Calculated properties

Compound  Symmetry  Case  Theory  Remark  Result
ordered K0.8Na0.2At(11-20)  R-3m  t_film = 10.0 Å  HSEsol  -  ionization potential 5.86 eV
Ca4Mg6ZnIn3  P1  -  DFT-PBEsol  -  formation energy -0.24 eV per atom
MgScSe2  P-3m1  neutral native Sc interstitial, 36-atom cell, μ_i = μ_i(pure element)  DFT-HSE06  doubtful: it includes the strain energy of another functional's geometry  formation energy 3.10 eV
Sn4GeTe5  I4  -  DFT-PBEsol  -  volume 30.2 Å³ per atom